Calculated properties

| compound | space group | system | theory | remark | substitution energy [eV] |
|---|---|---|---|---|---|
| WZ gallium arsenide | - | substitutional Li on the Ga site, 1 in 18 | r2SCAN+D3(BJ) | doubtful: it includes the strain energy of another functional's geometry | 1.25 |
| LaLuSc2O6 | Imm2 | N substituting for O (site 3 of 3), 1 in 18 | DFT (PBEsol) | - | 5.55 |
| Pt7Cu | Fm-3m | Pb substituting for Cu, 1 in 4 | DFT (PBEsol) | doubtful | 0.40 |
| tetragonal Ti4WCo3 | #123 | substitutional Hf on the Ti site (next to 4 Co, 6 Ti and 4 W), 1 in 16 | r2SCAN+SOC | doubtful: it includes the strain energy of another functional's geometry | 0.41 |
| hexagonal Hf4C2SbAs | #187 | substitutional Zr on the Hf site (site 1 of 2), 1 in 16 | WC | doubtful: it includes the strain energy of another functional's geometry | -0.05 |
| hexagonal CaPd4Al6 | #187 | substitutional Pt on the Pd site (9-fold site), 1 in 12 | BLYP | doubtful: it includes the strain energy of another functional's geometry | -0.87 |
| trigonal Fe6Co5Pd | #164 | substitutional Mn on the Co site (site 3 of 3), 1 in 15 | r2SCAN meta-GGA | - | 0.71 |
| tetragonal Pt5ZnAs | #123 | substitutional P on the As site, 1 in 4 | r2SCAN+rVV10 | - | -0.69 |
| Zr2TiGeO8 | C222 | V substituting for Ti, 1 in 4 | BEEF-vdW | doubtful: it includes the strain energy of another functional's geometry | 2.45 |
| tetragonal TaPt | #129 | substitutional Pd on the Pt site, 1 in 16 | DFT (PBEsol) | - | 0.43 |
| hexagonal lanthanum oxide | - | substitutional Pb on the La site, 1 in 18 | DFT (PBEsol) | - | 6.86 |
| Ta3TeI7 | P63mc | Se substituting for I (site 2 of 3), 1 in 28 | rVV10 | - | 0.18 |
| trigonal SrGaSiH | #156 | substitutional Al on the Ga site, 1 in 9 | r2SCAN meta-GGA | - | -0.04 |
| NiAs-type AlAs | P63/mmc | Sn substituting for Al, 1 in 18 | BEEF-vdW | doubtful: it includes the strain energy of another functional's geometry | 1.07 |
| Au5AgZn4 | P4/mmm | In substituting for Zn (8-fold site), 1 in 16 | PET-OMat-S (machine-learned potential) | - | 0.43 |
| antiferrodistortive strontium titanate | - | substitutional Ta on the Sr site, 1 in 8 | r2SCAN meta-GGA | - | 6.13 |
| GeP (germanium phosphide) | - | substitutional Se on the P site in a sheet, 1 in 24 | DFT (PBEsol) | - | 0.39 |
| rhombohedral MnCN2 (manganese carbodiimide) | #166 | substitutional O on the N site, 1 in 16 | DFT (PBEsol) | - | -0.53 |
| trigonal NbSnPtS6 | #156 | substitutional Ta on the Pt site, 1 in 4 | r2SCAN+rVV10 | - | -1.26 |
| tetragonal LaCo2SiP | #107 | substitutional Se on the P site, 1 in 5 | HSE06 hybrid DFT | doubtful | 0.52 |
| rhombohedral Sc2BiSe | #166 | substitutional In on the Sc site, 1 in 14 | vdW-DF2 | doubtful: it includes the strain energy of another functional's geometry | 1.71 |
| cubic Co8N | #225 | substitutional C on the N site, 1 in 4 | DFT (PBEsol) | - | 0.41 |
| BeHgZn2S4 | R3m | Cu substituting for Zn (site 2 of 2), 1 in 8 | r2SCAN meta-GGA | - | 1.55 |
| monoclinic CaP2N4 | #9 | substitutional Sb on the P site (site 2 of 2), 1 in 8 | r2SCAN+D3(BJ) | - | 4.22 |